compound & space group & case & theory & remark & result & experiment \\
\hline
hexagonal InTi4N2S & P-6m2 & -2.4% equibiaxial strain in (11-20) & HSE06 & - & near-Fermi-level density of states (DOS, window half-width ≈ 0.2 eV) 0.379 states/eV per atom; ΔE vs. the undeformed cell 18.21 meV atom⁻¹; mean biaxial stress (tension positive) -9.701 GPa & - \\
orthorhombic PbNi4La & Cmmm & - & SOGGA & - & near-Fermi-level density of states (DOS, window half-width ≈ 0.2 eV) 0.835 states/eV per atom & - \\
orthorhombic ZnIrLaCa & Amm2 & under uniaxial strain of -0.75% in the [001] direction & r2SCAN & - & near-Fermi-level density of states (DOS, window half-width ≈ 0.2 eV) 0.622 states/eV per atom; average electron speed at the Fermi level 3.739 10⁵ m/s; ΔE vs. the undeformed cell 0.202 meV atom⁻¹; stress along the uniaxial loading direction (positive for tension) -0.437 GPa & - \\
orthorhombic CuPd5 & Cmmm & +1.5% equibiaxial strain in (001) & r2SCAN & - & near-Fermi-level density of states (DOS, window half-width ≈ 0.2 eV) 1.258 states/eV per atom; ΔE vs. the undeformed cell 2.588 meV atom⁻¹; mean biaxial stress (tension positive) 1.935 GPa & - \\
rhombohedral In2CoFe4 & R-3m & under uniaxial strain of +1.5% in the [0001] direction & PBEsol+SOC & - & near-Fermi-level density of states (DOS, window half-width ≈ 0.2 eV) 0.677 states/eV per atom; largest on-site spin moment 2.428 μ_B; largest orbital moment magnitude on any atom 0.059 μ_B & - \\
FePdNi & I4mm & - & HSE06 & - & near-Fermi-level density of states (DOS, window half-width ≈ 0.2 eV) 0.494 states/eV per atom; degree of spin polarisation around E_F -56.76 %; largest on-site spin moment 3.436 μ_B; relative total energy (C2/m phase taken as zero) 101.7 meV atom⁻¹ & - \\
tetragonal MoW6Ta & P4/mmm & - & HSE12s & - & near-Fermi-level density of states (DOS, window half-width ≈ 0.2 eV) 0.304 states/eV per atom & - \\
monoclinic ordered Sn0.5Ge0.4Si0.1 & Cm & - & BEEF-vdW & - & near-Fermi-level density of states (DOS, window half-width ≈ 0.2 eV) 0.028 states/eV per atom & - \\
trigonal MoTaSi3C5 & P3m1 & - & HSE06 & doubtful: the average over energy may be far from the value at the Fermi level itself, and can even change the other way & near-Fermi-level density of states (DOS, window half-width ≈ 0.2 eV) 0.185 states/eV per atom & - \\
tetragonal CuNpSbO & P4/nmm & - & r2SCAN & - & near-Fermi-level density of states (DOS, window half-width ≈ 0.2 eV) 0.742 states/eV per atom; degree of spin polarisation around E_F 74.42 %; largest on-site spin moment 3.469 μ_B & - \\
orthorhombic Lu4CO3 & Cmmm & - & r²SCAN-L & - & near-Fermi-level density of states (DOS, window half-width ≈ 0.2 eV) 0.263 states/eV per atom & - \\
Ti3Sn & Cmcm & -4.5% biaxial strain in the (001) plane, other dimensions held & r²SCAN+D3(BJ) & - & near-Fermi-level density of states (DOS, window half-width ≈ 0.2 eV) 0.756 states/eV per atom; ΔE vs. the undeformed cell 77.14 meV atom⁻¹; mean biaxial stress (tension positive) -17.58 GPa & - \\
orthorhombic ordered Zr0.5Ti2.5GaO & Amm2 & - & HSE06 & - & near-Fermi-level density of states (DOS, window half-width ≈ 0.2 eV) 0.438 states/eV per atom & - \\
tetragonal GaMnGe & P4/nmm & +2% equibiaxial strain in (001) & r2SCAN & - & near-Fermi-level density of states (DOS, window half-width ≈ 0.2 eV) 0.502 states/eV per atom; degree of spin polarisation around E_F -10.00 %; largest on-site spin moment 2.939 μ_B & unstrained GaMnGe (Cu2Sb type, P4/nmm): ordered moment 1.66 μB (for Mn, M(I) site) \\
rutile TaO2 & - & under uniaxial strain of +2.25% in the [100] direction & HSE06 & - & near-Fermi-level density of states (DOS, window half-width ≈ 0.2 eV) 0.190 states/eV per atom & - \\
tetragonal GaPt4Sc5 & P4/mmm & - & r2SCAN & doubtful & near-Fermi-level density of states (DOS, window half-width ≈ 0.2 eV) 0.504 states/eV per atom & - \\
trigonal Mn6O & P-31m & under uniaxial strain of -2.25% in the [11-20] direction & r2SCAN & - & near-Fermi-level density of states (DOS, window half-width ≈ 0.2 eV) 1.048 states/eV per atom; ΔE vs. the undeformed cell 4.680 meV atom⁻¹; stress along the uniaxial loading direction (positive for tension) -6.552 GPa & - \\
tetragonal CoMnN2 & I-42d & - & AM05 & - & near-Fermi-level density of states (DOS, window half-width ≈ 0.2 eV) 0.729 states/eV per atom & - \\
rhombohedral Sb2Ga3P4As & R3m & - & rSCAN & - & near-Fermi-level density of states (DOS, window half-width ≈ 0.2 eV) 0.310 states/eV per atom & - \\
orthorhombic Ag3CsF6 & Cmmm & - & PBEsol & - & near-Fermi-level density of states (DOS, window half-width ≈ 0.2 eV) 0.398 states/eV per atom & - \\
TaHg3 & P-6m2 & on the lattice of TaAu3 & HSE06 & - & near-Fermi-level density of states (DOS, window half-width ≈ 0.2 eV) 0.399 states/eV per atom; average electron speed at the Fermi level 6.074 10⁵ m/s; Hill-averaged shear modulus G_H 65.68 GPa; aggregate Young's modulus Y (VRH) 179.2 GPa; C11 304.8 GPa; C12 191.9 GPa & - \\
cubic PbLu3C & Pm-3m & - & HSE06 & - & near-Fermi-level density of states (DOS, window half-width ≈ 0.2 eV) 0.347 states/eV per atom & - \\
Mg2Co2Sn & P4/mbm & - & PBEsol & - & near-Fermi-level density of states (DOS, window half-width ≈ 0.2 eV) 0.654 states/eV per atom; degree of spin polarisation around E_F 20.64 %; Hill-averaged shear modulus G_H 39.54 GPa; aggregate Young's modulus Y (VRH) 104.3 GPa; C11 165.2 GPa; C12 109.4 GPa & - \\
tetragonal Li2Au2La & I4/mmm & +1.6% equibiaxial strain in (001) & HSE06 & - & near-Fermi-level density of states (DOS, window half-width ≈ 0.2 eV) 0.457 states/eV per atom & - \\
tetragonal PbNi2Co & P4/mmm & - & LDA & - & near-Fermi-level density of states (DOS, window half-width ≈ 0.2 eV) 1.151 states/eV per atom; average electron speed at the Fermi level 1.571 10⁵ m/s; degree of spin polarisation around E_F -67.77 %; largest on-site spin moment 0.813 μ_B & - \\
BaCu2InS4 & I-42m & - & PBEsol & - & near-Fermi-level density of states (DOS, window half-width ≈ 0.2 eV) 0.395 states/eV per atom & - \\
tetragonal Pb2ZnBa & I4/mmm & - & HSE06 & - & near-Fermi-level density of states (DOS, window half-width ≈ 0.2 eV) 0.404 states/eV per atom & - \\
orthorhombic Ga2Cu3Au3 & Pmmm & - & LDA & - & near-Fermi-level density of states (DOS, window half-width ≈ 0.2 eV) 0.275 states/eV per atom & - \\
orthorhombic NiNbSi3 & Cmmm & ε = +1.6% along [001], all other strain components zero & r²SCAN+rVV10 & - & near-Fermi-level density of states (DOS, window half-width ≈ 0.2 eV) 0.469 states/eV per atom; ΔE vs. the undeformed cell 2.840 meV atom⁻¹; stress along the uniaxial loading direction (positive for tension) 3.960 GPa & - \\
tetragonal Ag2TaHf5 & P-4m2 & under uniaxial strain of -1.2% in the [001] direction & r²SCAN+SOC & - & near-Fermi-level density of states (DOS, window half-width ≈ 0.2 eV) 0.881 states/eV per atom & - \\
bcc V & - & +2% equibiaxial strain in (111) & TM & - & near-Fermi-level density of states (DOS, window half-width ≈ 0.2 eV) 1.706 states/eV per atom; average electron speed at the Fermi level 3.982 10⁵ m/s; ΔE vs. the undeformed cell 0.835 meV atom⁻¹; mean biaxial stress (tension positive) 0.738 GPa & - \\
monoclinic Sn4Ag2Au & C2/m & -3% equibiaxial strain in (001) & GAM & - & near-Fermi-level density of states (DOS, window half-width ≈ 0.2 eV) 0.377 states/eV per atom & - \\